Q: What does PBEsol give for Sn8CuAu (010) (C222, No. 21) (slab thickness = 17.4 Å)?
A: The mean NN distance is 2.743 angstrom, the film thickness (nucleus to nucleus) is 14.34 angstrom and the shortest interatomic distance is 2.674 angstrom.

Q: What does PBEsol give for a slab model of the (001) surface of CuBa2O3 (~13 Å thick, indexed on the ordered crystal's axes, outermost Ba replaced by Pb)?
A: The mean NN distance is 2.144 angstrom, the geometric thickness (center to center of the outermost atoms) is 10.10 angstrom and the nearest-neighbour distance from a substitution site to the rest of the slab is 2.567 angstrom.

Q: What does PBE give for NbTa4C5 (100) (C2/m, No. 12) (slab thickness = 4.6 Å)?
A: The mean NN distance is 2.057 angstrom, the film thickness (nucleus to nucleus) is 3.432 angstrom and the shortest interatomic distance is 2.012 angstrom.

Q: What does LDA give for the (10-10) surface of Mg2Sn (P-62m) (19.4 Å film)?
A: The mean NN distance is 3.047 angstrom, the film thickness (nucleus to nucleus) is 17.71 angstrom and the shortest interatomic distance is 2.955 angstrom.

Q: What does r2SCAN give for the (110) surface of chalcopyrite AgGaS2 (I-42d) (12.0 Å film)?
A: The mean NN distance is 2.314 angstrom, the film thickness (nucleus to nucleus) is 11.23 angstrom and the shortest interatomic distance is 2.162 angstrom.

Task: estimate the PBEsol result for Ni2Pd4Si3 (010) (Amm2, No. 38) (slab thickness = 15.9 Å).
Answer: mean NN distance 2.346 angstrom, film thickness (nucleus to nucleus) 14.67 angstrom and shortest interatomic distance 2.271 angstrom

Q: What does PBEsol give for tetragonal stannous fluoride (001) (slab thickness = 6.1 Å)?
A: The mean NN distance is 2.172 angstrom, the film thickness (nucleus to nucleus) is 4.086 angstrom and the shortest interatomic distance is 2.116 angstrom.

Task: estimate the PBE result for the (110) surface of TiSnTe4 (Imma) (11.4 Å film).
Answer: mean NN distance 2.747 angstrom, film thickness (nucleus to nucleus) 11.45 angstrom and shortest interatomic distance 2.635 angstrom

Q: What does PBEsol give for the (10-10) surface of wurtzite CdTe (P63mc) (4.0 Å film)?
A: The mean NN distance is 2.750 angstrom, the film thickness (nucleus to nucleus) is 2.083 angstrom and the shortest interatomic distance is 2.750 angstrom.

Q: What does r2SCAN give for Ga2Ca (10-10) (P63/mmc, No. 194) (slab thickness = 15.3 Å)?
A: The mean NN distance is 2.788 angstrom, the film thickness (nucleus to nucleus) is 14.30 angstrom and the shortest interatomic distance is 2.618 angstrom.

Task: estimate the PBE result for In4As3Sb (11-20) (P3m1, No. 156) (slab thickness = 11.1 Å).
Answer: mean NN distance 2.683 angstrom, film thickness (nucleus to nucleus) 9.907 angstrom and shortest interatomic distance 2.621 angstrom

Task: estimate the PBEsol result for Mo5As4 (110) (I4/m, No. 87) (slab thickness = 6.8 Å).
Answer: mean NN distance 2.536 angstrom, film thickness (nucleus to nucleus) 4.757 angstrom and shortest interatomic distance 2.500 angstrom